Calculated properties

1. Co₃Ga₂Gd in P6/mmm, No. 191, 155Gd Mössbauer spectroscopy: r²SCAN mean isomer shift against a source in SmPd3 0.30 mm/s
2. Gd₅Sn₄ in Pnma, No. 62, 155Gd Mössbauer spectroscopy: r²SCAN mean isomer shift against a source in SmPd3 0.49 mm/s
3. Gd₃Pd₆Sb₅ in Pmmn, No. 59, 155Gd Mössbauer spectroscopy: r²SCAN mean isomer shift against a source in SmPd3 0.66 mm/s
4. Gd₄O₇S₃Si₂ in I4₁/amd, No. 141, 155Gd Mössbauer spectroscopy: r²SCAN mean isomer shift against a source in SmPd3 0.59 mm/s
5. Gd₂Pt in Pnma, No. 62, 155Gd Mössbauer spectroscopy: r²SCAN mean isomer shift against a source in SmPd3 0.08 mm/s
6. Gd₂K₂Sb₂Se₉ in C2/m, No. 12, 155Gd Mössbauer spectroscopy: r2SCAN+rVV10 mean isomer shift against a source in SmPd3 0.63 mm/s
7. BF₃Gd₂O₃ in P2₁/c, No. 14, 155Gd Mössbauer spectroscopy: r²SCAN mean isomer shift against a source in SmPd3 0.61 mm/s
8. CoGd₂Ge₂ in C2/m, No. 12, 155Gd Mössbauer spectroscopy: r²SCAN mean isomer shift against a source in SmPd3 0.44 mm/s
9. GdGe₂Pt in Immm, No. 71, 155Gd Mössbauer spectroscopy: r²SCAN mean isomer shift against a source in SmPd3 0.63 mm/s
10. Gd₂IrO₆ in P2₁2₁2₁, No. 19, 155Gd Mössbauer spectroscopy: r²SCAN mean isomer shift against a source in SmPd3 0.53 mm/s